r2SCAN gives YNi4As2 [R-3m] an optical reflectivity R at 450 nm of 39 %, an optical reflectivity R at 550 nm of 48 %, an optical reflectivity R at 633 nm of 52 % and an optical reflectivity R at 650 nm of 51 %. r2SCAN predicts that orthorhombic Ga3Ir4Ti [Pmma, No. 51] has a N(EF) with SOC of 0.42 per eV per atom.